First-principles data

AlN [P6_3mc, no. 186], decohesion at a (10-10) layer of interstitial lithium atoms, wurtzite, 1.62 Li atoms/nm² (1 per 4 primitive surface cells), charge-neutral supercell, cleaved across an interlayer spacing of 1.79 Å, both faces terminated by Al and N
functional: PBEsol on rescaled r2SCAN geometries
remark: not checked against measurements; may depend on the slab's thickness
segregation energy per Li atom from the bulk to the relaxed fracture surface (negative for an embrittler): -4.13 eV
relative shift of the relaxed separation work from the pure-crystal value: -22.7 %
relaxed work of separation W_sep (both surfaces combined): 3.62 J/m²

Cu [Fm-3m, no. 225], brittle cleavage along a (111) sheet of Li solutes occupying Cu lattice sites, 1 Li per 4 primitive in-plane unit cells (planar density 4.52 × 10¹⁴ cm⁻²), electrically neutral cell, fracture plane between layers initially 2.06 Å apart
functional: PBEsol on rescaled r2SCAN geometries
remark: the same calculation in r2SCAN missed its lab check
segregation energy per Li atom from the bulk to the relaxed fracture surface (negative for an embrittler): -0.39 eV
relative shift of the relaxed separation work from the pure-crystal value: -8.7 %